| Crystal | System | Functional | Remark | Result |
|---|---|---|---|---|
| low-density a-InGaZnO4 (ρ = 5.53 g/cm³) | O atom (bonded to 2 In and 1 Ga; 3.13 Å from the defect) at an O vacancy holding two H (charge +2; as one H on metal and a hydroxyl; the missing O was bonded to 2 In and 2 Zn; nearest metals In at 1.9 Å, In at 2.1 Å, Zn at 2.4 Å, Zn at 3.1 Å and Ga at 3.6 Å) | LAK on r2SCAN geometries | such values missed their lab check; a learned potential made the glass | quadrupole coupling C_Q of ¹⁷O 4.99 MHz |
| non-crystalline In-Ga oxide of metal composition In:Ga = 1:1 | O atom (bonded to 1 In and 2 Ga at 1.86 to 2.09 Å), non-defective cell, melt-quench realization 3 | DFT-r2SCAN | such values missed their lab check; a learned potential made the glass; the sign means little, as η is near 1 | quadrupole coupling C_Q of ¹⁷O -3.94 MHz; field-gradient asymmetry η 0.95 |
| non-crystalline In-Zn oxide of metal composition In:Zn = 1:2 | O atom (bonded to 3 In and 1 Zn; 3.31 Å from the defect) at interstitial H (charge +1; as a hydroxyl; nearest metals Zn at 2.5 Å, Zn at 2.6 Å, In at 2.6 Å, In at 2.6 Å and Zn at 2.8 Å) | LAK on r2SCAN geometries | such values missed their lab check; a learned potential made the glass | quadrupole coupling C_Q of ¹⁷O 1.88 MHz |
| amorphous In-Ga-Zn oxide (In:Ga:Zn = 2:1:2) | O atom (bonded to 2 In and 2 Zn at 1.94 to 2.33 Å), defect-free, quenched sample 4 | LAK on r2SCAN geometries | such values missed their lab check; a learned potential made the glass | quadrupole coupling C_Q of ¹⁷O 3.16 MHz |
| amorphous In-Ga-Zn oxide (In:Ga:Zn = 4:2:3) | O atom (bonded to 3 In and 1 Zn; 2.95 Å from the defect) at an O vacancy (charge +2; the missing O was bonded to 3 In and 1 Ga; nearest metals In at 2.0 Å, In at 2.4 Å, In at 2.7 Å, Ga at 2.9 Å and In at 3.2 Å) | HSE06 on r2SCAN geometries | such values missed their lab check; a learned potential made the glass | quadrupole coupling C_Q of ¹⁷O -1.77 MHz |
| amorphous In-Ga-Zn oxide (In:Ga:Zn = 2:1:1) | O atom (bonded to 3 In and 1 Zn; 3.69 Å from the defect) at an O vacancy holding one H (charge -1; as H on metal; the missing O was bonded to 1 In and 2 Ga; nearest metals Ga at 1.9 Å, In at 2.0 Å, Ga at 2.7 Å, Zn at 3.1 Å and Zn at 3.3 Å) | HSE06 on r2SCAN geometries | such values missed their lab check; a learned potential made the glass; it may ionize in a larger cell; metals trap two of the electrons, and in HSE06 such forms are almost never as stable as charge +1 | quadrupole coupling C_Q of ¹⁷O 2.94 MHz |
| amorphous In-Ga-Zn oxide (In:Ga:Zn = 1:3:2) | O atom (bonded to 2 Ga and 2 Zn; 3.80 Å from the defect) at interstitial H (charge -1; as H on metal; nearest metals In at 1.8 Å, Zn at 2.2 Å, Zn at 2.9 Å, Zn at 2.9 Å and Ga at 3.1 Å) | DFT-r2SCAN | such values missed their lab check; a learned potential made the glass; usually not the lowest form at this charge; includes a lasting rearrangement of the glass | quadrupole coupling C_Q of ¹⁷O 3.97 MHz; field-gradient asymmetry η 0.89 |
| amorphous In-Ga-Zn oxide (In:Ga:Zn = 1:4:1) | O atom (bonded to 3 In; 3.97 Å from the defect) at an O vacancy holding two H (charge 0; as two H on metals; the missing O was bonded to 3 Ga; nearest metals Ga at 1.8 Å, Ga at 2.0 Å, Ga at 2.4 Å, Ga at 2.8 Å and Zn at 3.2 Å) | HSE06 on r2SCAN geometries | such values missed their lab check; a learned potential made the glass | quadrupole coupling C_Q of ¹⁷O 6.69 MHz |
| amorphous mixed oxide of indium, gallium and zinc in the atomic proportions 3:1:2 | O atom (bonded to 1 In and 2 Zn at 1.90 to 1.99 Å), non-defective cell, melt-quench realization 7 | HSE06 on r2SCAN geometries | such values missed their lab check; a learned potential made the glass | quadrupole coupling C_Q of ¹⁷O 3.91 MHz |
| non-crystalline Ga-Zn oxide of metal composition Ga:Zn = 1:1 | O atom (bonded to 2 Ga and 1 Zn; 3.18 Å from the defect) at an O vacancy holding one H (charge +1; as H on metal; the missing O was bonded to 3 Ga; nearest metals Ga at 1.7 Å, Ga at 2.0 Å, Ga at 2.7 Å, Zn at 3.2 Å and Zn at 3.2 Å) | HSE06 on r2SCAN geometries | such values missed their lab check; a learned potential made the glass | quadrupole coupling C_Q of ¹⁷O 4.94 MHz |
| amorphous In-Ga-Zn oxide (In:Ga:Zn = 1:1:2) | O atom (bonded to 2 In and 1 Ga; 3.30 Å from the defect) at interstitial H (charge -1; as a hydroxyl; nearest metals Ga at 2.5 Å, Zn at 2.8 Å, In at 2.9 Å, Ga at 3.0 Å and Zn at 3.3 Å) | DFT-r2SCAN | such values missed their lab check; a learned potential made the glass; metals trap two of the electrons, and in HSE06 such forms are almost never as stable as charge +1; includes a lasting rearrangement of the glass | quadrupole coupling C_Q of ¹⁷O 5.47 MHz; field-gradient asymmetry η 0.63 |
| amorphous mixed oxide of indium, gallium and zinc in the atomic proportions 1:3:6 | O atom (bonded to 2 In and 1 Zn; 3.05 Å from the defect) at interstitial H (charge -1; as a hydroxyl; nearest metals Ga at 2.4 Å, Zn at 2.6 Å, In at 2.7 Å, In at 2.7 Å and Zn at 3.0 Å) | LAK on r2SCAN geometries | such values missed their lab check; a learned potential made the glass; metals trap two of the electrons, and in HSE06 such forms are almost never as stable as charge +1; the sign means little, as η is near 1 | quadrupole coupling C_Q of ¹⁷O -4.14 MHz |
| non-crystalline In-Ga oxide of metal composition In:Ga = 3:1 | O atom (bonded to 4 In; 3.22 Å from the defect) at interstitial H (charge +1; as a hydroxyl; nearest metals In at 2.7 Å, In at 2.8 Å, In at 2.8 Å, Ga at 3.0 Å and In at 3.2 Å) | HSE06 on r2SCAN geometries | such values missed their lab check; a learned potential made the glass; includes a lasting rearrangement of the glass | quadrupole coupling C_Q of ¹⁷O 2.17 MHz |
| non-crystalline In2O3 | O atom (bonded to 3 In at 2.08 to 2.20 Å) (the lower in coupling of 2 such), non-defective cell, melt-quench realization 1 | r2SCAN with semicore states | such values missed their lab check; a learned potential made the glass | quadrupole coupling C_Q of ¹⁷O 2.81 MHz |
| amorphous mixed oxide of indium, gallium and zinc in the atomic proportions 5:1:3 | O atom (bonded to 2 In and 2 Zn; 3.16 Å from the defect) at interstitial H (charge +1; as a hydroxyl; nearest metals Zn at 2.4 Å, In at 2.7 Å, In at 2.9 Å, In at 2.9 Å and In at 2.9 Å) | LAK on r2SCAN geometries | such values missed their lab check; a learned potential made the glass; includes a lasting rearrangement of the glass | quadrupole coupling C_Q of ¹⁷O 1.95 MHz |
| amorphous mixed oxide of indium, gallium and zinc in the atomic proportions 1:2:1 | O atom (bonded to 3 Ga; 3.12 Å from the defect) at an O vacancy holding one H (charge -1; as H on metal; the missing O was bonded to 3 Ga; nearest metals Ga at 1.4 Å, Zn at 2.0 Å, Ga at 2.3 Å, Zn at 3.0 Å and Ga at 3.2 Å) | HSE06 on r2SCAN geometries | such values missed their lab check; a learned potential made the glass; metals trap two of the electrons, and in HSE06 such forms are almost never as stable as charge +1 | quadrupole coupling C_Q of ¹⁷O 5.56 MHz |